With r²SCAN+rVV10, we obtain for O-doped wurtzite AlN with O on 6.25% of anion sites and charge-compensating vacancies on 2.08% of cation sites ((0001) film under +2% biaxial epitaxial strain, Al47N45O3 cell) a mean qB(O) of -1.75 e.